rev-vdW-DF2 run on S diffusion along the coherent interface of Cu(111) with two sheets of h-BN, lattices matched 1:1 by surface cells, in-plane rotation 0°, BN lattice strained to fit by 0.7% and 0.7% (remark: the same calculation in r2SCAN missed its lab check; an idealized interface) finished: Em of the substitutional S–Cu vacancy pair along [-101] = 0.48 eV, Em of the substitutional S–Cu vacancy pair along [1-21] = 0.48 eV, migration energy of the S interstitial or interstitialcy along [-101] = 0.08 eV, migration energy of the S interstitial or interstitialcy along [1-21] = 0.08 eV
r²SCAN+rVV10 run on initially bare amorphous HfO2, after adsorbing 5.0 HBr per nm², reaction HBr(g) → HBr(surface, split or whole), 1.20 nm² cell (remark: not checked against measurements; a rebuilt layer, which a real surface needn't reach; one patch of a glass that a learned potential made) finished: average reaction energy from zero to this coverage = -1.75 eV, ΔEr averaged over the coverage interval starting at 2.5 nm⁻² and ending at this coverage = -1.33 eV
PBEsol run on Ag in fcc Rh: grain-boundary diffusion, Σ9 (221)[1-10] symmetric tilt (remark: the same calculation in r2SCAN missed its lab check) finished: segregation energy referenced to the solute's lowest-energy site in bulk Rh (negative values favor segregation) = -0.33 eV
r2SCAN run on an N dangling bond (backed by two Si) near the interface of Si3N4 on the polar faces of GaN, 1.8 Å into the amorphous Si3N4 from interface 2, the N face, (000-1), of GaN against Si3N4 (remark: one site in one model; shallow levels aren't counted) finished: q(EF = E_VBM), GaN = 0.00 e, stable charge q at the GaN conduction-band edge Fermi level position = -1 e
HSE06 run on 4H-silicon carbide in P63mc, carbon-phosphorus pair (C(Si)–P(Si)), 4H polytype, charge 0, spin 1/2, on the quasi-cubic site of Si and the quasi-cubic site of Si, about C1 symmetry, nucleus: C with 1 C at 1.56 Å and 3 Si at 1.89 to 1.95 Å, 1.56 Å from the atom with the most spin (remark: this charge is never the stable one) finished: smallest-magnitude principal component of the carbon-13 HFC tensor = -20.1 MHz, ¹³C hyperfine principal value A2 (intermediate in magnitude) = -22.3 MHz, ¹³C hyperfine tensor eigenvalue with the largest absolute value = -24.3 MHz, core-polarization contribution to the ¹³C isotropic hyperfine coupling constant = 1.71 MHz
RPBE on r²SCAN geometries run on tantalum mononitride in P-62m, Al dissolved, chemical potentials bounded by the elemental phases or spontaneous vacancy formation, competing compounds not considered (remark: not checked against measurements; may not be converged with the cell's size; this route is in doubt) finished: activation energy for interstitial diffusion at equilibrium under Ta-rich conditions, referenced to the most stable site = 8.31 eV, activation energy for interstitial diffusion at equilibrium under N-rich conditions, referenced to the most stable site = 10.28 eV
HSE06 on r²SCAN+rVV10 geometries run on antipolar orthorhombic (Pbca) ZrO2 with Sr on 3.12% of cation sites, compensating vacancies on 1.56% and uncompensated vacancies on 3.12% of O sites, relaxed lattice parameters and positions (zero stress), one Zr31SrO61 SQS, no configurational averaging (remark: not checked against measurements) finished: computed electronic band gap (counting any defect levels) = 1.87 eV
PBEsol (partly with r²SCAN force constants) + T-matrix and Boltzmann transport run on β-silicon nitride, vanadium incorporated on the silicon sublattice, +1 charge state, 1 × 10²⁰ defects per cm³, excluding scattering by free carriers, isotropic average (remark: the same calculation in r2SCAN missed its lab check on dopants that give free carriers; this method makes the pure crystal's conductivity far too high) finished: phonon thermal conductivity at 300 K with the defect's mass mismatch but unchanged force constants = 132 W m-1 K-1
ωB97X-D3(BJ) run on abstraction HfI4(g) + GeH3(g) → HfI3(g) + GeH3I(g) finished: reaction entropy ΔSr (298 K, 1 bar) = 23.4 J/(mol K), zero-point vibrational energy contribution to the heat of reaction = 7.7 kJ/mol
HISS + transition-state theory with r²SCAN prefactors run on H interstitial in 3:1:2 (In:W:Zn) amorphous In-W-Zn oxide, model 3 (155 atoms/cell) (remark: a learned potential made the glass; the activation energy is too high, to judge by measurements on In-Ga-Zn oxides) finished: log10 of the effective defect diffusivity in cm²/s at 100 °C, Fermi level at the conduction band minimum, including trapping at charge -1 = -21.3, log10 of the effective defect diffusivity in cm²/s at 200 °C, Fermi level at the conduction band minimum, including trapping at charge -1 = -17.0, log10 of the effective defect diffusivity in cm²/s at 300 °C, Fermi level at the conduction band minimum, including trapping at charge -1 = -14.2, log10 of the effective defect diffusivity in cm²/s at 400 °C, Fermi level at the conduction band minimum, including trapping at charge -1 = -12.2
r²SCAN molecular dynamics run on single-layer WSe2 nanosheet, one impact of a neutral 35 eV Ar atom, arriving at 90° to the surface plane, directed at a point 0.1 Å from the center of the broadest gap among the uppermost atoms, line of approach 1.81 and 1.94 Å from two top selenium atoms, target at 0 K, depths beneath the host's outermost atom, negative toward the vacuum (remark: one trajectory, not a mean) finished: potential energy change at 306 fs = 12.65 eV, potential energy change at 348 fs = 13.83 eV
r²SCAN with semicore states run on non-crystalline In–Ga–Zn oxide with [In]:[Ga]:[Zn] = 3:1:1, Ga atom (bonded to 5 O at 1.85 to 2.00 Å), melt-quench model no. 7, without defects (remark: such values missed their lab check; a learned potential made the glass) finished: gallium-71 quadrupolar coupling C_Q = -26.8 MHz
RPBE ΔSCF on r²SCAN+rVV10 geometries run on clean Ir(111), C atom (bonded to 3 H and N; C-N 1.47 Å; one of 5 alike) of intact adsorbed Al(NMe2)3, adsorption density 0.98 nm⁻² (remark: its lab check passed, but had no case like this) finished: C 1s core-level binding energy (CLBE, Fermi-level reference, aligned to one measured peak) = 284.96 eV
r²SCAN+rVV10//rev-vdW-DF2 run on W(C6H6)2/t-WSi2(112) (Si-terminated) (remark: the same calculation in rev-vdW-DF2 missed its lab check on binding energies) finished: harmonic free energy of adsorption at 10 Pa and 200 °C = 0.02 eV, harmonic free energy of adsorption at 10 Pa and 300 °C = 0.29 eV
binary-encounter-Bethe (BEB) theory on G0W0 levels//ωB97X-D3(BJ) run on gaseous SiEt3Cl, name: chlorotriethylsilane (remark: not checked against measurements) finished: Maxwellian EII rate coefficient at kT_e = 2 eV = 4.5e-16 m³/s, Maxwellian EII rate coefficient at kT_e = 3 eV = 4.3e-15 m³/s, Maxwellian EII rate coefficient at kT_e = 5 eV = 3.1e-14 m³/s, Maxwellian EII rate coefficient at kT_e = 10 eV = 1.7e-13 m³/s
harmonic transition-state theory on optB88-vdW//rev-vdW-DF2 run on reaction Mo(N(CH3)2)4* → Mo(N(CH3)2)3* + N(CH3)2* on Mo(321) precovered with 5.4 CH3 per nm², lateral cell area: 1.67 nm² (remark: the same calculation in rev-vdW-DF2 missed its lab check on clean surfaces' barriers; the layer rearranges into a higher form than its reference, and a lower one may exist; the search may have missed a lower arrangement of the layer; may be too fast, as any rise to the separated fragments isn't counted) finished: lg(k_fwd/s⁻¹) at 200 °C = 11.7, lg(k_fwd/s⁻¹) at 300 °C = 11.9, lg(k_fwd/s⁻¹) at 400 °C = 12.0, base-10 logarithm of the reaction probability per incident gas molecule at 300 °C, if not blocked by the layer = 0.0
r²SCAN ΔSCF run on indium(III) phosphide, phosphorus-silicon pair (P(In)–Si(In)), charge +1, atom: P with 3 P at 2.24 to 2.27 Å, part of the defect (remark: such values missed their lab check, which had only other elements; one k-point can split like atoms by about 0.3 eV) finished: P 2p core-level binding energy shift from the defect-free crystal = 1.91 eV, initial-state component of the phosphorus 2p XPS chemical shift, referenced to the defect-free host = 1.66 eV, ΔEB(P 2p) due to final-state effects (vs. the pristine host) = 0.25 eV
ωB97X-D3(BJ) run on reactant complex of the gas-phase oxidative addition Rh(EtCp)(CO) + HI → RhH(EtCp)I(CO), 2S+1 = 1 finished: scissile I–H bond distance = 1.62 Å, Mayer bond index of the I-H bond that the reaction cleaves = 0.94, distance between the Rh and I atoms that become bonded in the reaction = 2.58 Å, Mayer bond order for the rhodium–iodine bond established in the course of the reaction = 0.62, distance between the Rh and H atoms that become bonded in the reaction = 3.38 Å, Mayer bond order for the rhodium–hydrogen bond established in the course of the reaction = 0.02
RPBE ΔSCF on r²SCAN+rVV10 geometries run on clean Pt(111), surface Pt atom (bonded to H and 9 Pt; level with the adsorbate-free surface's top heavy atom; one of 2 alike) beside reacted SiHMe3 (split into C3H9Si (on Pt) and H (on Pt)), adsorption density 0.94 nm⁻² (remark: its lab check passed, but had no case like this; other products may be lower) finished: Pt 4f7/2 core-level binding energy (CLBE, Fermi-level reference, aligned to one measured peak) = 70.86 eV, Pt 4f7/2 CLS relative to the substrate component = -0.20 eV
r²SCAN+rVV10 run on bare RuAl(110) following chlorine adsorption, 12.0 × 10¹⁴ cm⁻² Cl added, A = 1.00 nm² per surface cell (remark: a rebuilt layer, which a real surface needn't reach; from a provisional projection; r2SCAN+rVV10's magnetism here may be an artefact) finished: ⟨ICOHP⟩ of intact Al–Ru back bonds before modification (lifted surface Al bearing 3 added Cl) = -2.08 eV, ICOHP on the modified surface averaged over the intact backbonds to Ru neighbors of a raised surface Al bearing 3 added Cl = -1.67 eV
r²SCAN-D4//rev-vdW-DF2 run on solid Dy(C5Me5)2(C5HMe4) (C5HMe4 has SMILES Cc1c(C)c(C)[cH-]c1C), molecular crystal, space group P-1, 4 formula units per primitive cell (remark: the same calculation in rev-vdW-DF2 missed its lab check on differences between like compounds) finished: sublimation energy excluding zero-point and thermal contributions = 139.5 kJ/mol, ΔH_subl at 298 K (est., static energy less 2RT) = 134.6 kJ/mol, D4 contribution to ΔE_sub (static) = 96.3 kJ/mol
r²SCAN molecular dynamics run on bare GaAs(110) + 3.0 Cl/nm², recoil ejection of GaCl from the surface, outward-normal kick to the whole GaCl group incl. shared ligands, 3 Ga-As and 1 Cl-Ga bonds to the surface, Ga 1.91 Å below the highest atom, 1.35 nm² cell, 0 K, one trajectory, 5.882 eV recoil finished: peak force opposing GaCl ejection = 3.31 eV/Å, Δz(GaCl) at peak force = 0.610 Å, polar angle of the GaCl flight direction upon escape from the surface = 25 degrees, translational kinetic energy of GaCl parallel to the surface at the moment of escape = 0.05 eV, kinetic part of the GaCl rovibrational energy at escape = 0.74 eV, total kinetic energy of the slab atoms at the moment the GaCl comes clear = 0.71 eV
rev-vdW-DF2 run on Si-terminated PtSi(011) with subsurface interstitial B, cell axes with b < a < c, 1.3 B/nm², most stable site 2.37–4.73 Å below the surface (remark: this method missed its lab check on pure metals; a host atom moved far off its site; reference state: metastable, as a structure with a displaced host atom lies lower) finished: energy referenced to boron adsorbed on the surface = 0.79 eV
r2SCAN run on non-crystalline In–Ga–Zn oxide with [In]:[Ga]:[Zn] = 1:1:4, Ga atom (bonded to 4 O; 3.80 Å from the defect) at an O vacancy holding one H (charge -1; as H on metal; the missing O was bonded to 1 In and 2 Zn; nearest metals Zn at 1.6 Å, Zn at 1.8 Å, In at 1.8 Å, In at 2.8 Å and Zn at 2.8 Å) (remark: not checked against measurements; a learned potential made the glass; metals trap two of the electrons, and in HSE06 such forms are almost never as stable as charge +1; without the cell's charged background, about 0.2 eV higher per unit of positive charge; with the core hole its sign may differ) finished: Ga 1s binding energy shift in the initial-state approximation, relative to the Ga mean in the pristine film = 0.11 eV, initial-state Ga 1s core-level binding energy shift relative to the same atom in the defect-free structure = 0.07 eV